Simulation summary

compound; system; theory; remark; Gibbs energy rise at 25 °C (between the two points that set ωB97M-V's barrier) [kJ/mol]
attack by H2O2, with retention of its O–O bond, that ruptures the Ti–O bond of a Ti(OH)3-OTi(OH)3 cluster representing TiO2 in aqueous medium; 3 additional explicit water molecules, 1 M etchant, pathway in which the metal first binds the incoming group; B3LYP-D4/C-PCM; "this method missed its lab check; the metal has fewer neighbors than in many solids, so may react far more easily than its film; the metal may hold too few waters; ωB97M-V's barriers on metals are below measured ones; forms with a further bridge, which can be much lower, were left out"; 53.1
cleavage of the Al–N bond by HF in water for the AlF2(H2O)-NHAl(OH)2(H2O) cluster model of AlN; 3 additional explicit water molecules, 1 M etchant, pathway in which the metal first binds the incoming group; B3LYP-D4/C-PCM; "this method missed its lab check; the metal has fewer neighbors than in many solids, so may react far more easily than its film; the metal may hold too few waters; ωB97M-V's barriers on metals are below measured ones; forms with a further bridge, which can be much lower, were left out"; 36.6